* orthorhombic ZnBeSe2 (space group No. 31), start: r²SCAN, carriers: holes: G0W0@r2SCAN, with spin-orbit coupling where it matters, averaged at 300 K, over all directions average hole effective mass (G0W0) 0.59 m₀